DFT results

Compound & Symmetry & Theory & Result \\
\hline
Bi3Te2Cl10 & P-1 & r²SCAN+rVV10 & mean Bader basin volume (Bi) 20.5 Å³; mean Bader basin volume (Te) 35.7 Å³; mean Bader basin volume (Cl) 29.7 Å³ \\
TiWP$_{2}$ & Imm2 & r2SCAN & field gradient Vzz (Ti) 2.10 ×10²¹ V/m²; field gradient's asymmetry (Ti) 0.63; quadrupole coupling size (Ti) 12.5 MHz; highest NQR line (Ti) 2.57 MHz; field gradient Vzz (W) -9.91 ×10²¹ V/m²; field gradient's asymmetry (W) 0.55 \\
Ag3Au5 & Cmmm & r2SCAN & states at the Fermi level 0.25 per eV per atom \\
Tl$_{4}$VSe$_{4}$ & I$\bar{4}$2m & r²SCAN+rVV10 & formation energy -0.49 eV/atom \\
La$_{2}$MnRh$_{4}$As$_{3}$ & P$\bar{4}$m2 & r2SCAN & calculated band gap 0.00 eV \\
Mg$_{30}$CrVO$_{32}$ & P4/mmm & HSE06 & calculated band gap 2.79 eV \\
La$_{2}$YbNiPt$_{2}$Pb$_{3}$ & Amm2 & r2SCAN & mean Bader charge (La) 1.50 e; mean Bader charge (Yb) 1.45 e; mean Bader charge (Ni) -0.47 e; mean Bader charge (Pt) -1.51 e; mean Bader charge (Pb) -0.32 e \\
PdCuAu2 & P4/mmm & r2SCAN & states at Fermi level with spin-orbit coupling 0.28 per eV per atom \\